Calculated properties

Ba₂YInSe₅ (No. 36)
functional: r2SCAN+rVV10
G-modulus: 23 GPa
modulus of elasticity in tension: 58 GPa

Ba₃Nb₂S₇ (No. 139)
functional: r2SCAN
proportion of the equilibrium crystal habit covered by {001} faces: 36.6 %

Ti4NbC4 (C2/m)
functional: r2SCAN
enthalpy of formation: -0.92 eV atom⁻¹

Tb₄P₃S (No. 139)
functional: r2SCAN+rVV10
ρ: 7.05 g cm⁻³
E_hull (compound itself excluded from the hull): -1 meV atom⁻¹
density of states at the Fermi energy: 0.19 per eV per atom